First-principles data

crystal, symmetry, case, functional, remark, result
IrO₄Sc (001) surface, #14, 7.0 Å film, DFT (r2SCAN), -, conduction band minimum below the vacuum level 5.75 eV
Al₃Ga₄Sb₇, #1, "neutral Al-on-Ga antisite (Al_Ga) (site 2 of 2), 28-atom cell, from the pure elements", DFT (PBEsol), -, energy of formation 0.00 eV
AlPt₂, #62, "Mn-on-Pt substitution (Mn_Pt) (site 1 of 2), 1 in 16", DFT (PBEsol), -, ΔE_sub 0.59 eV
Co₃Ta₂, #43, -, DFT (r2SCAN), -, ΔEf -0.07 eV atom⁻¹
Rb2ZrBr6, Fm-3m, "(111) surface, 18.4 Å film", GW (G0W0@r2SCAN), -, calculated energy gap 5.54 eV
Al₂S₃, #109, -, PET-OMat-S (machine-learned potential), -, volume 24.6 Å^3/atom
Fe4Co6AlGa, C2/m, -, MACE-MPA-0 (machine-learned potential), -, ΔEf -0.18 eV atom⁻¹
Mn8CN, Fm-3m, -, DFT (r2SCAN), -, net magnetization 2.82 Bohr magnetons per atom
CaCuBN, P4/nmm, "neutral Cu vacancy, 32-atom cell", r2SCAN+D3(BJ), -, density of electronic states g(E) within roughly 0.4 eV on either side of the Fermi level 0.267 states/eV per atom
ordered Sr₀.₅Ca₁.₅GeO₄, #38, -, WC, doubtful: it includes the strain energy of another functional's geometry, ΔEf -2.60 eV atom⁻¹
IrRh2S8, P-1, -, PET-MAD-S 1.6 (machine-learned potential), -, volume 16.6 Å^3/atom
AuIn₂Pd₈ (100) surface, #12, 13.4 Å film, PET-MAD-S 1.6 (machine-learned potential), -, surface energy σ 1.48 J/m²